Simulation summary

- LiLuC2O6 (space group R-3): LDA energy of formation -2.44 eV per atom
- Sb6O8S (space group R-3): r2SCAN volume 17.4 Å³ per atom
- PoGa2S4 (space group I4/m), +2.4% biaxial strain in the (001) plane: r2SCAN static permittivity 13.0
- Pt2CuIn (space group Pmmm): PET-OMat-S (machine-learned potential) (remark: without LO-TO splitting) top optical phonon 180 cm⁻¹
- CsO (space group Cmce), +2.25% uniaxial strain along [010], other dimensions held: PBEsol lowest optical phonon at the zone centre (negative if imaginary) 33.19 cm⁻¹, mean electronic relative permittivity 3.353, long-wavelength refractive index (mean over directions) 1.831
- VGa (space group Cmcm), -1.5% biaxial strain in the (001) plane: r2SCAN+SOC density of states within about 0.2 eV of the Fermi level 0.442 states/eV per atom, mean Fermi velocity 3.052 10⁵ m/s, energy relative to the unstrained cell 4.604 meV/atom, mean in-plane stress, positive in tension -3.726 GPa
- TaV2 (space group I4/mmm): LDA density of states within about 0.2 eV of the Fermi level 1.356 states/eV per atom, mean Fermi velocity 3.755 10⁵ m/s
- Ca2CoO3 (space group P-3m1): r2SCAN net moment 0.50 μB per atom
- ordered Zr0.5Hf0.5Zn2 (space group F-43m): r2SCAN lowest optical phonon at the zone centre (negative if imaginary) 105.7 cm⁻¹
- Mn3Si (space group Pm-3n): TM net moment 0.53 μB per atom
- ordered PdNi2Zn0.5Cd2.5 (space group I4/mmm): HSE06 calculated band gap 0.00 eV
- hexagonal CdSe, -0.5% biaxial strain in the (10-10) plane: PET-OMat-S (machine-learned potential) energy relative to the unstrained cell 0.307 meV/atom, mean in-plane stress, positive in tension -0.335 GPa